Calculated properties

DFT (PBEsol) run on tetragonal Mo5Si3 (I4/mcm), (210) surface finished: surface energy γ = 2.77 J/m2